{"compound": "(010) ordered Mg0.25Zn0.75O surface", "space_group": "No. 8", "system": "t_film = 4.9 Å", "method": "RPBE", "IP [eV]": 5.3}
{"compound": "ordered W0.5Mo0.5Se2", "space_group": "No. 187", "system": "selenium-site arsenic (AsSe) (next to 3 Mo), substituted fraction x = 1/16", "method": "rVV10", "remark": "doubtful", "total spin magnetic moment of the cell [μ_B]": 0.218, "largest atomic spin magnetic moment [μ_B]": 0.031}
{"compound": "(11-20) ordered In0.5Ga0.5As0.5Sb0.5 surface", "space_group": "No. 160", "system": "t_film = 8.8 Å", "method": "DFT-PBE", "IP [eV]": 4.7}
{"compound": "AsBrMg2", "space_group": "No. 160", "system": "arsenic-site sulfur (SAs), 14.3% S-doped", "method": "DFT-PBEsol", "unit cell dimension a [Å]": 4.354, "lattice parameter c [Å]": 20.62, "mean dopant-site bond length (CN = 4) [Å]": 2.473, "relative change in volume per atom [%]": -0.512}
{"compound": "Ge2SbScTe5", "space_group": "No. 156", "system": "neutral antimony-on-germanium antisite defect (SbGe) (site 1 of 2), calculated in a cell of 36 atoms", "method": "rev-vdW-DF2", "mean radial displacement of the defect's first coordination shell (positive outward) [Å]": 0.079, "displacement d_max of the most displaced host atom [Å]": 0.127}
{"compound": "zinc-blende gallium phosphide", "expt.": "formation enthalpy -103.8 kJ/mol (from red phosphorus)", "method": "DFT-PBEsol", "ΔEf [eV/atom]": -0.4}
{"compound": "(11-20) ordered Ga0.5Al0.5P0.5Sb0.5 surface", "space_group": "No. 160", "system": "t_film = 4.2 Å", "method": "DFT-PBEsol", "nearest-neighbor distance averaged over all atoms [Å]": 2.381, "distance between the top and bottom atomic planes of the slab [Å]": 2.989, "min. internuclear distance [Å]": 2.291}
{"compound": "ordered PbZr0.5Ti0.5O3", "space_group": "No. 99", "method": "DFT-PBEsol", "unit cell dimension a [Å]": 5.634, "lattice parameter c [Å]": 4.265}
{"compound": "Sr2SeS", "space_group": "P4/mmm", "method": "GW (G₀W₀@PBE)", "computed energy gap [eV]": 3.7}
{"compound": "O8SiZr3", "space_group": "No. 10", "method": "DFT-PBEsol", "cell volume per atom [Å3/atom]": 12}
{"compound": "CoNiSi4", "space_group": "C2/m", "system": "(100) surface, 12.4 Å film", "method": "DFT (LDA)", "electron work function [eV]": 5.0}
{"compound": "CdPbSeSnTe2", "space_group": "No. 8", "method": "DFT-PBEsol", "cell volume per atom [Å3/atom]": 29}
{"compound": "Al3CuNiPt", "space_group": "No. 139", "method": "DFT-PBE", "near-Fermi-level density of states (DOS, window half-width ≈ 0.4 eV) [states/eV per atom]": 0.272}
{"compound": "(311) cubic strontium fluoride surface", "system": "t_film = 5.3 Å", "method": "DFT-PBE", "nearest-neighbor distance averaged over all atoms [Å]": 2.315, "distance between the top and bottom atomic planes of the slab [Å]": 4.001, "min. internuclear distance [Å]": 2.261}
{"compound": "(001) trirutile-type magnesium tantalate surface", "system": "t_film = 13.9 Å", "method": "HSE06@PBE", "IP [eV]": 8.8}
{"compound": "Be3CdS3Se", "space_group": "No. 156", "system": "sulfur-site arsenic (AsS) (site 1 of 3), substituted fraction x = 1/12", "method": "MS2", "remark": "doubtful: it includes the strain energy of another functional's geometry", "energy of substitution [eV]": 2.3}
{"compound": "CHf2NZr", "space_group": "No. 160", "system": "nitrogen-site boron (BN), substituted fraction x = 1/7", "method": "SevenNet-l3i5 (machine-learned potential)", "energy of substitution [eV]": 2.1}
{"compound": "(100) NbO4Ti surface", "space_group": "No. 65", "system": "t_film = 13.4 Å", "method": "DFT-PBE", "near-Fermi-level density of states (DOS, window half-width ≈ 0.2 eV) [states/eV per atom]": 0.491}
{"compound": "CoB", "space_group": "Pnma", "method": "DFT (r2SCAN)", "ΔEf [eV/atom]": -0.3}
{"compound": "ordered SrCaSi0.5Ge0.5", "space_group": "No. 31", "method": "HSE06@PBE", "computed energy gap [eV]": 0.8}
{"compound": "Al2PAs", "space_group": "R3m", "system": "Cd substituting for Al (next to 4 As), 1 in 16", "method": "PBEsol+D3", "remark": "doubtful: it includes the strain energy of another functional's geometry", "energy of substitution [eV]": 1.5}
{"compound": "BaPd2As2", "space_group": "P2/m", "system": "neutral Ba interstitial, 30-atom cell", "method": "DFT-PBEsol", "near-Fermi-level density of states (DOS, window half-width ≈ 0.4 eV) [states/eV per atom]": 0.404}
{"compound": "zinc telluride", "space_group": "No. 216", "system": "zinc-site indium (InZn), substituted fraction x = 1/16", "method": "DFT-PBE", "energy of substitution [eV]": 1.2}
{"compound": "(010) NiSi2Zr surface", "space_group": "No. 31", "system": "t_film = 11.3 Å", "method": "DFT-PBEsol", "nearest-neighbor distance averaged over all atoms [Å]": 2.425, "distance between the top and bottom atomic planes of the slab [Å]": 9.543, "min. internuclear distance [Å]": 2.308}